Formula & Space group & Case & Theory & Remark & Result \\
\hline
triclinic Al$_2$As$_5$Ga$_5$Sb$_2$ & P1 & - & r²SCAN & - & length of lattice vector a 4.109 angstrom; unit-cell parameter b 9.177 angstrom; lattice constant c 10.05 angstrom \\
monoclinic Au$_2$Pd$_6$Zr (100) surface & C2/m & 8.4 Å film & r²SCAN & - & specific surface energy 1.62 J/m2 \\
BaPdInGa & R3m & (11-20) surface, 6.7 Å film & GGA-PBEsol & doubtful & near-Fermi-level density of states (DOS, window half-width ≈ 0.2 eV) 0.717 states/eV per atom \\
monoclinic Pt$_2$SSe$_2$Te & Cm & - & HISS & - & near-Fermi-level density of states (DOS, window half-width ≈ 0.4 eV) 0.085 states/eV per atom \\
tetragonal Cd$_2$Mg$_3$Te$_6$Zn & P$\bar{4}$m2 & Bi-for-Te substitution (site 2 of 3), 1 in 24 & DFT-LDA & doubtful & total magnetic moment per cell 0.985 Bohr magnetons; maximum local spin moment 0.359 Bohr magnetons \\
rhombohedral AsGaIn$_5$NP$_4$ & R3 & - & r²SCAN & - & electron effective mass m* 0.05 mₑ \\
tetragonal InTa$_3$ & P4/mmm & - & r²SCAN & - & near-Fermi-level density of states (DOS, window half-width ≈ 0.4 eV) 0.538 states/eV per atom \\
monoclinic H$_2$O$_{13}$Ti$_6$ & C2/m & neutral Ti vacancy (site 2 of 3), 42-atom cell & SOGGA11-X & doubtful: a hybrid seldom loses a moment, so this one has probably kept a false state from its start & calculated largest spacing between adjacent energy levels near the Fermi level 4.022 eV; calculated E$_{gap}$ (HOMO-LUMO) 4.022 eV; total magnetic moment per cell 0.000 Bohr magnetons; maximum local spin moment 0.730 Bohr magnetons \\
NbMoN & P4/nmm & (101) surface, 11.4 Å film & r²SCAN & - & specific surface energy 3.35 J/m2 \\
cubic Ca$_4$Ir & Pm$\bar{3}$m & Co-for-Ir substitution, 1 in 8 & r2SCAN+rVV10 & doubtful: it includes the strain energy of another functional's geometry & substitution energy 2.00 eV \\
monoclinic S$_4$SnW & Cm & 2D sheet, 2 layers & r2SCAN+rVV10 & - & energy of cleavage 0.33 J/m2 \\
hexagonal Ge$_3$NiY$_2$ & P6/mmm & Fe-for-Ni substitution, 1 in 4 & GGA-PBEsol & - & near-Fermi-level density of states (DOS, window half-width ≈ 0.4 eV) 0.463 states/eV per atom; spin polarization near the Fermi level -13.19 %; maximum local spin moment 1.176 Bohr magnetons \\